Computed values

hexagonal LaSH in P-6m2, No. 187, at 9 GPa / evGW0@r2SCAN / calculated direct band gap 4.094 eV
rhombohedral Ag6AsPO8 in R3, No. 146, -3% biaxial strain in the (10-10) plane / evGW0@r2SCAN (remark: doubtful: the cells may differ in a second way, such as a distortion that only some of them made, so their differences needn't come from the stated change) / calculated direct band gap 1.802 eV
triclinic C20H20S2 in P-1, No. 2, at 2 GPa / evGW0@r2SCAN / calculated direct band gap 4.422 eV
orthorhombic Sc2VAsO8 in Amm2, No. 38, +1.5% biaxial strain in the (001) plane / HSE06 hybrid DFT / calculated direct band gap 4.975 eV / median optical excitation energy 9.598 eV / strain-induced change in total energy 3.242 meV atom⁻¹ / mean in-plane stress σ∥ (positive = tensile) 2.797 GPa
monoclinic ordered Si2.5Ge0.5N4 in Cc, No. 9 / HSE06@PBE / calculated direct band gap 5.823 eV
lithium niobate-type MgTiO3 / DFT-LDA / calculated direct band gap 3.616 eV; vs experiment: MgTiO3 (geikielite, R-3): band gap 3.7 eV
triclinic Na2Ba2UO2S4 in P-1, No. 2, +1.2% uniaxial strain along [001] / HSE06 hybrid DFT / calculated direct band gap 2.763 eV / reciprocal of the direction-averaged inverse hole effective mass 1.744 m_0
tetragonal YbH4P2 in I41/amd, No. 141 / DFT (PBEsol) (remark: 4f levels left out) / calculated direct band gap 1.639 eV
monoclinic Ti4PdPtNi2Si4 in Pm, No. 6 / AM05 / calculated direct band gap 0.780 eV
trigonal Sn4GeS4Se6 in P3m1, No. 156, +3.6% uniaxial strain along [0001], other dimensions held / HSE06+D3 / calculated direct band gap 1.061 eV / strain-induced change in total energy 1.272 meV atom⁻¹ / uniaxial stress (+ tensile, − compressive) 0.510 GPa
NaGaCl3Br in Cm, -3.6% uniaxial strain along [010] / r2SCAN-L / calculated direct band gap 4.206 eV
tetragonal Sr2ZnH6 in I4/mmm, No. 139 / sX-LDA / calculated direct band gap 3.324 eV
cubic ordered Zr0.75Ti0.25O2 in P-43m, No. 215 / DFT (PBEsol) / calculated direct band gap 3.414 eV
orthorhombic CS2 in Cmce, No. 64, at 4 GPa / r2SCAN+D3(BJ) / calculated direct band gap 2.447 eV
rhombohedral CAtN in R3m, No. 160, on the lattice of CIN / r2SCAN+D3(BJ) / calculated direct band gap 4.158 eV
AlPSe in P21/m / DFT-LDA / calculated direct band gap 0.591 eV
monoclinic NaKIn2O2 in Cm, No. 8 / HSE06 hybrid DFT / calculated direct band gap 1.105 eV
triclinic C16H30Si2 in P-1, No. 2 / HSE06+D3(BJ) / calculated direct band gap 5.040 eV / reciprocal of the direction-averaged inverse hole effective mass 3.406 m_0
tetragonal K2SrTa2O7 in I4/mmm, No. 139, -3% uniaxial strain along [110] / r2SCAN+SOC / calculated direct band gap 3.033 eV
spinel Li2MoO4 / HSE06 hybrid DFT / calculated direct band gap 5.645 eV
Ba2AsTaO6 in Fm-3m / DFT-LDA / calculated direct band gap 2.226 eV
trigonal GaBP2 in P3m1, No. 156 / HSE06 hybrid DFT / calculated direct band gap 1.237 eV
monoclinic C2H4N2Se2 in P21/c, No. 14 / rVV10 / calculated direct band gap 1.583 eV
tetragonal CaHfN2 in P4/nmm, No. 129 / HSE06 hybrid DFT / calculated direct band gap 2.863 eV / reciprocal of the direction-averaged inverse hole effective mass 0.615 m_0